formula & case & method & remark & dissociation energy at 0 K [eV] \\
\hline
the gas-phase dissociation TeCl(NHMe)⁺ → TeCl + NHMe⁺ (rearranged) & - & ωB97M-V//ωB97X-D3(BJ) & not checked against measurements & -0.05 \\
gas-phase dissociation Mo(NtBu)Cl⁺ → Mo(NtBu)⁺ + Cl & - & ωB97M-V//ωB97X-D3(BJ) & not checked against measurements & 3.67 \\
the gas-phase dissociation SiH3CH2SiH2Me⁺ → SiH3CH2SiHCH3 + H⁺ & parent molecule: 1,3-disilabutane & ωB97M-V//ωB97X-D3(BJ) & not checked against measurements & 7.81 \\
the gas-phase dissociation RuO2H2⁻ → RuO2H + H⁻ & - & ωB97M-V//ωB97X-D3(BJ) & not checked against measurements & 4.36 \\
the gas-phase dissociation GaMe2(SMe)⁻ → GaMe(SMe) + CH3⁻ & - & ωB97M-V//ωB97X-D3(BJ) & not checked against measurements & 3.25 \\
the gas-phase dissociation TaCl3(OMe)⁺ → TaCl3⁺ + OCH3 & - & ωB97M-V//ωB97X-D3(BJ) & not checked against measurements & 5.58 \\
gas-phase dissociation 2-C5F8⁻ → CF3CCCF2CF2 + F⁻ & parent molecule: octafluoro-2-pentyne & ωB97M-V//ωB97X-D3(BJ) & not checked against measurements & 3.06 \\
gas-phase unimolecular decomposition of the HfHF cation to HfH + F⁺ & - & ωB97M-V//ωB97X-D3(BJ) & not checked against measurements & 16.97 \\